Computed values

ordered Hf0.25Zr0.75Se1.5Te0.5 (P3m1, #156), biaxially strained by +0.75% in the (0001) plane
functional: rVV10
remark: without LO-TO splitting
highest phonon wavenumber at q = 0 (without LO–TO splitting): 236 cm⁻¹

Mg2Y2Cu2As3P (Cm)
functional: HSE06
hole effective mass m_h* harmonically averaged over directions: 0.259 m_e
energy of mixing ΔE_mix (reference states: MgYCuP2 and MgYCuAs2, both in space group P3m1): 8.348 meV atom⁻¹

AsIn5N2P2 (R3m, #160), biaxially strained by +1.6% in the (0001) plane
functional: r2SCAN
theoretical energy band gap: 0.0 eV

magnesium molybdate (MgMoO4) (Cmcm, #63)
functional: PBEsol
transverse acoustic velocity v_T in polycrystalline form: 3.221 km/s
Θ_D (elastic): 450.1 K